Calculated properties

a-InZnO (In:Zn = 1:5), O atom (bonded to 1 In and 3 Zn; 2.69 Å from the defect) at interstitial H (charge -1; as H on metal; nearest metals Zn at 1.6 Å, In at 1.9 Å, Zn at 2.2 Å, Zn at 3.1 Å and In at 3.2 Å) by r²SCAN (remark: not checked against measurements; a learned potential made the glass; usually not the lowest form at this charge; includes a lasting rearrangement of the glass; without the cell's charged background, about 0.2 eV higher per unit of positive charge; with the core hole its sign may differ) => initial-state oxygen 1s core-electron binding energy minus its mean value in the film without defects 0.21 eV, initial-state O 1s core-level binding energy shift relative to the same atom in the defect-free structure 0.17 eV
prereaction complex for gas-phase formation of WO(CH3O)2Cl2 and HCl from WO(CH3O)Cl3 and CH3OH by protonolysis, singlet by ωB97X-D3(BJ) => entropy relative to the separated reactants at 298 K and 1 bar -161.6 J/(mol K), Hirshfeld charge of the first reactant fragment -0.15 e
amorphous multicomponent oxide with In, Ga and Zn cations in a mole ratio of 1:1:4, O atom (bonded to 1 In, 1 Ga and 1 Zn at 1.86 to 2.09 Å), defect-free, quenched sample 5 by r2SCAN with semicore states (remark: such values missed their lab check; a learned potential made the glass) => ¹⁷O NMR quadrupolar coupling parameter C_Q 3.62 MHz
a-InGaO (In:Ga = 3:1), Ga atom (bonded to 5 O; 3.69 Å from the defect) at an O vacancy (charge 0; the missing O was bonded to 2 In and 1 Ga; nearest metals In at 1.6 Å, Ga at 1.6 Å, In at 2.3 Å, In at 3.2 Å and Ga at 3.5 Å) by LAK on r2SCAN geometries (remark: such values missed their lab check; a learned potential made the glass) => ⁷¹Ga C_Q 12.1 MHz
TiSi2 (Cmcm, #63), niobium impurity atoms dissolved, rich limits set by the pure elements or spontaneous vacancies, ignoring other compounds by PBEsol on r2SCAN geometries (remark: the same calculation in r2SCAN missed its lab check; this route is in doubt) => equilibrium activation energy for diffusion by the Ti vacancy mechanism, relative to its most stable site (Ti-rich limit) 8.71 eV, equilibrium activation energy Q for diffusion via Ti vacancies in the Si-rich limit, measured from its lowest-energy site 6.48 eV
ordered inverse spinel Zn2SnO4 (P4_122, #91), phosphorus at the tin position (PSn) by r²SCAN => d_NN(P–O) at q = +1 1.71 Å, P off-site displacement, q = +1 0.05 Å
dissociation of adsorbed HCOOH into adsorbed COOH and H on N(CH3)2-precovered Mo(321) (3.6 N(CH3)2 per nm²), 1.11 nm² cell by harmonic transition-state theory on rev-vdW-DF2 (remark: this method missed its lab check on clean surfaces' barriers; any barrier to entering the layer is left out) => log10(reaction probability per collision from the gas) at 300 °C, site blocking by the layer ignored 0.0
*MoI4 → *MoI3 + *I on Mo5Si3(110) (Si-terminated) by harmonic transition-state theory on optB88-vdW//rev-vdW-DF2 (remark: the same calculation in rev-vdW-DF2 missed its lab check on barriers; it probably has a faster way to split; only an estimate, as no saddle converged) => log10 of the forward rate constant in s⁻¹ at 200 °C 7.8, log10 of the forward rate constant in s⁻¹ at 300 °C 8.5, log10 of the forward rate constant in s⁻¹ at 400 °C 9.1, log10 k_b (s⁻¹ per site, unit coverages) at 300 °C -10.5, common logarithm of the reaction probability per molecule striking the surface from the gas at 300 °C 0.0
non-crystalline Y2Si2O7, reaction Y-O + NH3 → Y-NH2 + H-O of one molecule with one Y-O bond, at one 2.3 Å bond picked as typical, with the attacked Y bonded to 7 O, and the leaving O to 4 Y at angles of 98°, 105° and 125° to the bond by r2SCAN+rVV10 (remark: a learned potential made the glass; other bonds change too; the attacked bond doesn't fully break) => zero-point vibrational energy (ZPVE) correction to the saddle-point energy relative to the free molecule and the gas-free glass 0.03 eV, zero-point vibrational energy correction to the reaction energy (isolated molecule and bare glass as reactants) 0.10 eV
interstitial Ag in amorphous InGaZnO4, charge +2, mean over cells by HSE06 on r2SCAN geometries (remark: not checked against measurements; a learned potential made the glass) => migration barrier over 10 Å from the lowest-energy site 2.59 eV
clean Rh(111) surface, band of the wag of CH2 bonded to C and two Rh (one mode per cell) at the reacting site before the step Et* + H* → C2H6 (earlier: C2H6 dissociates at a bond to H), 1.0 nm² cell by rev-vdW-DF2 (remark: such values missed their lab check in r2SCAN+rVV10) => harmonic normal-mode frequency 1187 cm^-1
MoCl4* → MoCl3* + Cl* elementary reaction on Si-terminated Mo3Si ((110) facet) with an Cl precoverage of 7.4 per nm², 1.35 nm² cell by RPBE//rev-vdW-DF2 (remark: the layer rearranges into a higher form than its reference, and a lower one may exist; any barrier to entering the layer is left out) => E_a,app (from the gas-phase reactant) 2.54 eV
Hf-doped Sr4Ti3O10 (Ruddlesden-Popper phase, 2 Ti replaced per 2 formula units), lowest arrangement found, stress-free, space group P21/c by r2SCAN+rVV10 (remark: not checked against measurements; the Ruddlesden-Popper cell can't hold tilts that may lower it; its symmetry isn't settled) => greatest distance of any O atom from its ideal site 0.52 Å
reactant adduct in the vapor-phase ligand-exchange step Nb(CH3)3Cl2 + BH3 → NbH(CH3)2Cl2 + BH2CH3, singlet by PBE0-D3(BJ)//ωB97X-D3(BJ) (remark: not checked against measurements) => relative enthalpy at 298 K (vs. separated reactants) -98.2 kJ mol⁻¹
amorphous multicomponent oxide with In, Ga and Zn cations in a mole ratio of 5:1:6, O atom (bonded to 3 In and 1 Zn; 3.51 Å from the defect) at interstitial H (charge +1; as a hydroxyl; nearest metals In at 2.5 Å, In at 2.6 Å, In at 2.7 Å, Ga at 2.7 Å and Zn at 3.0 Å) by HSE06 on r2SCAN geometries (remark: such values missed their lab check; a learned potential made the glass) => ¹⁷O NMR quadrupolar coupling parameter C_Q 3.99 MHz
Ge–Si oxidation reaction between HO2⁻ and the GeH2F–SiH3 molecular cluster model of SiGe in aqueous solution, 3 further explicit waters, etchant at 1 mol/L, multistep oxidation by DLPNO-CCSD(T)/CBS//B3LYP-D4 plus ωB97M-V/SMD solvation (remark: this method missed its lab check; no saddle was found, so a constrained structure stands in for it; in ωB97M-V/SMD it lies below a neighboring minimum, so is no barrier from that side) => G(TS1) − G(separated reactants) for Ge–O formation at 25 °C 13.6 kJ mol⁻¹
Q³ α-cristobalite SiO2(101) surface (4.9 SiOH nm⁻²), band of the Si-O stretch of OH bonded to Si (mixed with the motion of the slab's own bonds; 3 modes per cell) at the reacting site after the step Al-O-H* + HfCl4 → Al-O-HfCl3* + HCl (earlier: AlMe3 monomer binds at O-H and loses Me as CH4, then H2O replaces the grafted group's Me with OH, releasing CH4 (twice)), 1.6 nm² cell by r2SCAN+rVV10 (remark: such values missed their lab check in r2SCAN+rVV10; the product may have lower forms) => mean harmonic wavenumber weighted by IR intensity 969 cm^-1, harmonic frequency with H replaced by D 948 cm^-1
gas-phase reaction of the iridium amidinate complex Ir(Me-amd)(CO)2 with atomic hydrogen to form Ir(CH3NC(CH2)NCH3)(CO)2 and H2, Me-amd: N,N'-dimethylacetamidinate by r2SCAN-D4//ωB97X-D3(BJ) (remark: the same calculation in ωB97M-V missed its lab check on transition metals' reaction enthalpies) => H(products) − H(reactants) at 298 K -54.0 kJ mol⁻¹
a-GaZnO (Ga:Zn = 1:2), Zn atom (neighbours O at 1.91, 2.03 and 2.05 Å; H at 1.66 Å; nearest metal Zn at 2.55 Å; 1.66 Å from the defect) at an O vacancy holding two H (charge 0; as two H on metals; the missing O was bonded to 1 Ga and 3 Zn; nearest metals Ga at 1.7 Å, Zn at 2.2 Å, Zn at 2.4 Å, Zn at 2.5 Å and Zn at 3.3 Å) by r²SCAN (remark: such values missed their lab check; a learned potential made the glass; includes a lasting rearrangement of the glass) => C_Q(⁶⁷Zn) -21.1 MHz, quadrupolar asymmetry 0.67
wurtzite GaN, aluminum-nitrogen pair (Al(Ga)–N(i)), charge +2, C1 symmetry, local vibrational mode: the 6th highest of 8, mostly of atoms other than the defect's N and Al, in a phonon gap by r²SCAN (remark: its lab check passed, but had no case like this) => harmonic mode shift Δν on ¹⁵N labelling of one ¹⁴N site 1.18 Å away from the defect N -12.4 cm^-1
baddeleyite-type HfO2, calcium-fluorine pair (Ca(Hf)–F(i)), net spin 1 μB at charge -2 and 0 μB at charge -3, in a metastable form at charge -3 by HISS (remark: one charge is never the lowest (negative U)) => configuration coordinate displacement ΔQ for the -2/-3 transition 3.42 amu^½ Å, largest single-atom relaxation between charge states -2 and -3 0.36 Å
LiF surface with (100) orientation, reaction Li(CF3COO)* → Li vacancy + Li(CF3COO)(g) at a top Li atom (originally bonded to 5 F), 1.18 nm² cell by ωB97M-V//r2SCAN+rVV10 (remark: not checked against measurements) => energy change on desorption of the etch product 3.19 eV
bare (110)-oriented NiAl surface, ordered monolayer of the alkyne C6H10 (R-C≡CH → RCC* + ½ H2, R = butyl), 4.33 molecules per nm², 1 per cell by optB88-vdW on rev-vdW-DF2 geometries (remark: not checked against measurements; noisy by about 0.05 eV) => surface work function prior to functionalisation 4.91 eV
a-SiO2/a-InGaZnO4 stack (model 2), Si atom (bonded to 4 O at 1.58 to 1.78 Å; 2.8 Å from the defect's centre; 5.4 Å into the amorphous SiO2 from the interface) at an O vacancy (charge +2; 5.7 Å into the amorphous SiO2 from the interface) in a stack by r2SCAN ΔSCF on HSE06 geometries (remark: atoms' shifts narrowly missed their lab check; one small model of the interface; atoms move off their sites; the frozen core made Si's shifts 12% too large in test molecules) => Si 2p chemical shift relative to the same atom in the absence of the defect 2.18 eV